Calculated properties

HSE06 on r2SCAN geometries run on amorphous InGaZnO₄ cooled from the melt at 270 K/ps, Zn atom (bonded to 4 O; 3.11 Å from the defect) at an O vacancy (charge +2; the missing O was bonded to 1 In, 1 Ga and 1 Zn; nearest metals Zn at 2.0 Å, In at 2.3 Å, Ga at 2.5 Å, Zn at 3.1 Å and In at 3.3 Å) (remark: such values missed their lab check; a learned potential made the glass) finished: ⁶⁷Zn quadrupolar coupling constant C_Q = 19.8 MHz
LAK on r2SCAN geometries run on amorphous oxide of In and Zn in the atomic ratio 1:3, Zn atom (neighbours O at 1.94, 1.98 and 2.04 Å; H at 1.72 Å; nearest metal Zn at 2.60 Å; 1.72 Å from the defect) at interstitial H (charge -1; as H on metal; nearest metals Zn at 1.7 Å, Zn at 1.8 Å, Zn at 2.5 Å, Zn at 2.6 Å and Zn at 3.0 Å) (remark: such values missed their lab check; a learned potential made the glass; usually not the lowest form at this charge; includes a lasting rearrangement of the glass) finished: ⁶⁷Zn quadrupolar coupling constant C_Q = -15.1 MHz, quadrupole asymmetry parameter η = 0.80
HSE06 on r2SCAN geometries run on amorphous InGaZnO_x (In/Ga/Zn molar ratio 5/1/6), Zn atom (bonded to 4 O at 1.94 to 2.12 Å), quenched, defect-free, sample ID 4 (remark: such values missed their lab check; a learned potential made the glass) finished: ⁶⁷Zn quadrupolar coupling constant C_Q = 26.0 MHz
HSE06 on r2SCAN geometries run on amorphous InGaZnO_x (In/Ga/Zn molar ratio 1/1/4), Zn atom (bonded to 5 O; to 4 O without the defect; 2.65 Å from the defect) at interstitial H (charge -1; as a hydroxyl; nearest metals In at 2.5 Å, Zn at 2.7 Å, Zn at 2.7 Å, Zn at 2.7 Å and Zn at 2.7 Å) (remark: such values missed their lab check; a learned potential made the glass; metals trap two of the electrons, and in HSE06 such forms are almost never as stable as charge +1; includes a lasting rearrangement of the glass; the sign means little, as η is near 1) finished: ⁶⁷Zn quadrupolar coupling constant C_Q = 17.8 MHz
HSE06 on r2SCAN geometries run on amorphous Ga-Zn oxide (Ga:Zn = 1:5), Zn atom (bonded to 4 O; 3.62 Å from the defect) at an O vacancy (charge 0; the missing O was bonded to 1 Ga and 2 Zn; nearest metals Ga at 1.6 Å, Zn at 1.6 Å, Zn at 1.7 Å, Zn at 3.2 Å and Ga at 3.3 Å) (remark: such values missed their lab check; a learned potential made the glass) finished: ⁶⁷Zn quadrupolar coupling constant C_Q = 23.7 MHz
r2SCAN run on amorphous oxide of Ga and Zn in the atomic ratio 1:2, Zn atom (bonded to 4 O; 3.82 Å from the defect) at an O vacancy holding one H (charge +1; as H on metal; the missing O was bonded to 2 Ga and 1 Zn; nearest metals Ga at 1.8 Å, Zn at 1.9 Å, Zn at 2.5 Å, Ga at 3.2 Å and Zn at 3.6 Å) (remark: such values missed their lab check; a learned potential made the glass; includes a lasting rearrangement of the glass) finished: ⁶⁷Zn quadrupolar coupling constant C_Q = -12.0 MHz, quadrupole asymmetry parameter η = 0.54
r2SCAN run on amorphous InGaZnO_x (In/Ga/Zn molar ratio 2/1/1), Zn atom (bonded to 5 O at 1.99 to 2.47 Å), quenched, defect-free, sample ID 6 (remark: such values missed their lab check; a learned potential made the glass) finished: ⁶⁷Zn quadrupolar coupling constant C_Q = -7.0 MHz, quadrupole asymmetry parameter η = 0.73
r2SCAN run on amorphous InGaZnO_x (In/Ga/Zn molar ratio 1/3/6), Zn atom (bonded to 5 O; 3.75 Å from the defect) at an O vacancy holding two H (charge +2; as one H on metal and a hydroxyl; the missing O was bonded to 1 Ga and 3 Zn; nearest metals Ga at 1.7 Å, Zn at 2.0 Å, Zn at 2.1 Å, Zn at 2.4 Å and Ga at 3.3 Å) (remark: such values missed their lab check; a learned potential made the glass; includes a lasting rearrangement of the glass) finished: ⁶⁷Zn quadrupolar coupling constant C_Q = 23.7 MHz, quadrupole asymmetry parameter η = 0.52
LAK on r2SCAN geometries run on amorphous InGaZnO_x (In/Ga/Zn molar ratio 1/1/2), Zn atom (neighbours O at 1.94, 1.97 and 2.09 Å; H at 1.67 Å; nearest metal Zn at 2.63 Å; 1.67 Å from the defect) at an O vacancy holding one H (charge +1; as H on metal; the missing O was bonded to 1 In and 2 Zn; nearest metals Zn at 1.8 Å, Zn at 1.9 Å, In at 2.8 Å, Zn at 2.8 Å and Zn at 3.3 Å) (remark: such values missed their lab check; a learned potential made the glass) finished: ⁶⁷Zn quadrupolar coupling constant C_Q = 20.7 MHz, quadrupole asymmetry parameter η = 0.63